Simulation summary

[DD-PBE0 on HSE06 geometries] α-aluminum oxide (R-3c), Cd-for-Al substitution, charge +1, spin 1, about C3 symmetry, nucleus: Al with 6 O at 1.85 to 1.98 Å, 1.88 Å from the atom with the most spin, mean of 3 alike: ²⁷Al nuclear quadrupole coupling constant (NQCC) = 1.80 MHz, local spin population from Voronoi analysis = -0.001 electrons
[HSE] wurtzite AlN (P63mc), Ge on Al's site next to a vacancy of Al, charge +1, spin 3/2, about Cs symmetry, nucleus: Al with 4 N at 1.87 to 1.88 Å, 1.88 Å from the atom with the most spin, mean of 2 alike (remark: the sign means little, as η is near 1): ²⁷Al nuclear quadrupole coupling constant (NQCC) = -2.76 MHz, asymmetry of the EFG tensor = 0.94